## MgCN₂ (space group No. 122)
optB88-vdW results
energy of formation: -0.63 eV/atom
experimental value: MgCN2 (R-3m): formation enthalpy = -60.3 kcal/mol (298 K)